Calculated properties

Compound  Space group  Method  Remark  Energy of formation [eV/atom]
Cu₂ZrSe₃  P2₁/m  mBEEF  doubtful: it includes the strain energy of another functional's geometry  -0.8
ordered LaTe₀.₇₅S₁.₂₅  P2  PBEsol  -  -1.7
Zr₄Ti₂Ni₉  Cm  HSE06  doubtful: it includes the strain energy of another functional's geometry  -0.3
Hg2AlIn7Sb8Te2  Pm  PET-OMAD-S (machine-learned potential)  -  -0.1
In₃Al₂P₄As  Imm2  PET-MAD-S 1.6 (machine-learned potential)  -  -0.5
RhAsTe  Pca2₁  PET-OMAD-S+D3(BJ) (machine-learned potential)  -  -0.5
Ti2Pt2S6TeSe  P1  rev-vdW-DF2  doubtful: it includes the strain energy of another functional's geometry  -0.9
Sr₄Au₆AlGa  Fmm2  HSE06  -  -0.7
LaPtGa₃  I4mm  MACE-MPA-0 (machine-learned potential)  -  -0.9
AlGa₅Te₆  Cm  rVV10  doubtful: it relaxed to a cell whose proportions differ from the given one's by over 8%  -0.3
Co₄PtNi  P6/mmm  PET-OMat-S (machine-learned potential)  -  0.0
Y3N2  R-3m  HSE06  doubtful: it includes the strain energy of another functional's geometry  -1.4
TiTa₄NbGe₃  R3  r2SCAN  -  0.0
Sn₂TiTe₂Se₄  C2/m  MACE-MPA-0 (machine-learned potential)  doubtful: it includes the strain energy of another functional's geometry  -0.5
Ca₃ZnPS₂Cl  Immm  SevenNet-0 (machine-learned potential)  -  -1.5
Mo₂Si₃C₅  Imm2  MACE-MPA-0 (machine-learned potential)  -  0.2